{"formula": "Ba3BiO9Sn2", "sg": "P-3m1", "case": "neutral Ba vacancy defect (site 2 of 2), 30-atom cell", "xc": "r2SCAN+SOC", "remark": "doubtful: the average over energy may be far from the value at the Fermi level itself, and can even change the other way", "density of states within about 0.4 eV of the Fermi level [states/eV per atom]": 0.253}